First-principles data

amorphous HfO2 with 6.7 OH per nm², surface Hf atom (bonded to 6 O, and to Cl of the adsorbate; 1.3 Å below the adsorbate-free surface's top heavy atom) beside reacted GeCl4 (split into Cl3Ge (on O) and Cl (on Hf)), coverage 0.84 per nm²
functional: r2SCAN on r2SCAN+rVV10 geometries
remark: one small patch, and a learned potential made the glass; other products may be lower
atoms-in-molecules (AIM) charge on Hf in the ground state: 2.65 e
Bader charge of Hf with the core hole (hole charge included): 2.77 e